First-principles data

PBE0-D3(BJ)//ωB97X-D3(BJ) predicts that dissociative electron capture by gaseous SiH₃O to give SiH₃⁻ and atomic oxygen (parent molecule: siloxy radical) (remark: not checked against measurements) has a thermochemical reaction threshold ΔE(0 K) of 3.16 eV.
PBE0-D3(BJ)//ωB97X-D3(BJ) gives the process BH₃(AsH₃)(g) + e⁻ → BH₂(AsH₃)(g) + H⁺(g) + 2e⁻ (remark: not checked against measurements) a thermochemical reaction threshold ΔE(0 K) of 17.53 eV.